Simulation summary

hybrid DFT (HSE06) gives orthorhombic In3NAsSb (Imm2, no. 44) a density of states within about 0.4 eV of the Fermi level of 0.117 states/eV per atom.
optB88-vdW gives rhombohedral intermetallic AgAl6 (R-3m, no. 166) a density of states within about 0.4 eV of the Fermi level of 0.341 states/eV per atom.
r2SCAN+SOC gives tetragonal intermetallic PtAu2 (I4/mmm, no. 139) a density of states within about 0.4 eV of the Fermi level of 0.480 states/eV per atom.
mBEEF predicts that monoclinic Co2AlSi2 (cobalt aluminum silicide) (C2/m, no. 12) has a density of states within about 0.4 eV of the Fermi level of 0.320 states/eV per atom.
DFT (PBEsol) gives Pd substituting for Al (6-fold site) in δ-Al3Ni2 (P-3m1) (1 in 18) a density of states within about 0.4 eV of the Fermi level of 0.378 states/eV per atom.
vdW-DF3-opt2 predicts that tetragonal intermetallic Sr2ScPt4Zn3 (P-4m2, no. 115) has a density of states within about 0.4 eV of the Fermi level of 0.440 states/eV per atom.
WC predicts that Nb substituting for Mo in MoNi5 (F-43m) (1 in 4) has a density of states within about 0.4 eV of the Fermi level of 0.941 states/eV per atom.
vdW-DF3-opt1 predicts that tetragonal intermetallic Nb14WZn (P4/mmm, no. 123) has a density of states within about 0.4 eV of the Fermi level of 1.080 states/eV per atom.
hybrid DFT (HSE06) gives Ti substituting for Zr (Ti_Zr) in orthorhombic Hf2ZrIrAu2Al3 (Amm2, no. 38) (1/4 substitution) a density of states within about 0.4 eV of the Fermi level of 0.401 states/eV per atom.
vdW-DF2 gives orthorhombic intermetallic MoIr2 (Pnma, no. 62) a density of states within about 0.4 eV of the Fermi level of 0.569 states/eV per atom.
hybrid DFT (HSE06) gives Cd substituting for Ag (Cd_Ag) (site 2 of 2) in tetragonal MgAg2AsS4 (I-4, no. 82) (1/8 substitution) a density of states within about 0.4 eV of the Fermi level of 0.141 states/eV per atom.
DFT (PBEsol) gives N substituting for O (N_O) (site 2 of 2) in rhombohedral CaTi4O8 (calcium titanium oxide) (R-3m, no. 166) (doped with 12.5% nitrogen) a density of states within about 0.4 eV of the Fermi level of 0.423 states/eV per atom.
DFT (r2SCAN) gives Ca substituting for Ti in Ti2InN (P63/mmc) (1 in 16) a density of states within about 0.4 eV of the Fermi level of 0.490 states/eV per atom.
DFT (PBEsol) gives tetragonal intermetallic CoNiPt2 (P4/mmm, no. 123) a density of states within about 0.4 eV of the Fermi level of 1.340 states/eV per atom, a spin polarisation near the Fermi level of -52.98 %, a largest spin moment on one atom of 1.884 μB, an orbital moment of the most magnetic element of 0.109 μB and an energy of mixing from CoPt and NiPt in the P4/mmm structure of 6.452 meV/atom.
hybrid DFT (HSE06) predicts that neutral O at an interstitial site (O_i) in orthorhombic Y5Ni2Te (yttrium nickel telluride) (Fmmm, no. 69) (calculated in a cell of 32 atoms) has a density of states within about 0.4 eV of the Fermi level of 0.658 states/eV per atom.
TM gives W substituting for Hf (W_Hf) in hexagonal HfMoN2 (hafnium molybdenum nitride) (P-6m2, no. 187) (doped with 12.5% tungsten) a density of states within about 0.4 eV of the Fermi level of 0.435 states/eV per atom.